{"compound": "OsRuAs4", "space_group": "P2/m", "method": "r²SCANh", "calculated band gap Eg [eV]": 1.18}
{"compound": "Sb3Ga2PAs4", "space_group": "No. 44", "method": "DFT-HSE06", "calculated band gap Eg [eV]": 0.00}